Calculated properties

formula, system, theory, remark, shortest bond length Ni-Si [Å], longest bond length Ni-Si [Å], bond length Ni-I (to the adsorbate) [Å]
pristine NiSi(010) in the Pnma setting with b as the smallest lattice parameter, "surface Ni atom (bonded to 4 Si, and to I of the adsorbate; 0.2 Å above the adsorbate-free surface's top heavy atom; one of 2 alike) beside reacted HfI4 (split into HfI2 (on Ni and Si), I (on Ni) and I (on Si)), coverage 0.89 × 10¹⁴ cm⁻²", r2SCAN+rVV10, "the thin slab distorts; the surface is metastable, as it has a lower form; other products may be lower", 2.23, 2.36, 2.81